First-principles data

Crystal  Space group  System  Functional  Result  experimental value
NaCdGa₂  Fm3̄m, #225  -  DFT (PBE)  bulk modulus 34 GPa  -
ZrSnS₄  -  thin film exposing the (110) face, approx. thickness: 8 Å, orientation: {100} (parent cubic basis), substitution: Se for outermost S  HSE06@PBE  ionization potential 6.61 eV  -
tetrataenite (NiFe)  -  (110) surface, 5.2 Å thin film  DFT (PBEsol)  density of states within about 0.2 eV of the Fermi level 0.970 states/eV per atom; spin polarisation near the Fermi level -65.12 %; largest spin moment on one atom 2.891 μB  -
Zr₃Cd  Pm3̄m, #221  (111) surface, 7.6 Å thin film  PET-OMat-S (machine-learned potential)  surface energy 1.45 J/m²  -
stishovite (silicon dioxide)  P4₂/mnm, #136  (101) surface, 11.3 Å thin film  SevenNet-0 (machine-learned potential)  surface energy 1.76 J/m²  SiO2 (amorphous): mean surface energy 0.27 J/m² (surface enthalpy)
Ta2NbC3  C2/m  (100) surface, 13.3 Å film  optB88-vdW  density of states within about 0.2 eV of the Fermi level 0.259 states/eV per atom  -
spinel CdCr2O4  Fd-3m  -  r2SCAN meta-GGA  lattice constant a 8.637 Å  a = 8.584 Å (spinel)
KBiS2  R-3m  (10-10) surface, 6.0 Å film  DFT (PBE)  surface energy 0.66 J/m²  -
Th₂Ag  -  thin film exposing the (101) face, ≈9 Å thick, Ag → Au substitution at the outermost Ag sites  DFT (PBEsol)  work function 3.39 eV  -
AlB2-type titanium diboride  P6/mmm, #191  -  r2SCAN meta-GGA  energy of formation -1.12 eV per atom  formation enthalpy -292.6 kJ/mol (298 K)
LaScSi  I4/mmm, #139  (100) surface, 4.3 Å thin film  DFT (PBE)  density of states within about 0.2 eV of the Fermi level 1.305 states/eV per atom  -
PdNiGe2  Pmn21  neutral Ni vacancy, 32-atom cell, from the pure elements  PET-OMat-S (machine-learned potential)  defect formation energy 1.15 eV  -